First-principles data

Within r2SCAN+rVV10, interstitial Cu in Sc4Se5S [F222] (remark: may include the filling of a band) is found to have a binding energy of one added Cu atom of -0.56 eV. CaSnO3 [R-3] was studied in B3LYP, where its magnetic moment equals 0.0 μB/atom. Ac2MoO6 (actinium molybdenum oxide) [I4_1/acd] was studied in r2SCAN, where its density equals 7.28 g/cm³, its energy above competing phases equals -98 meV/atom and its cohesive energy equals 6.47 eV/atom. Within HSE06, Tl3In5S8 [Cc] is found to have a computed band gap of 2.1 eV.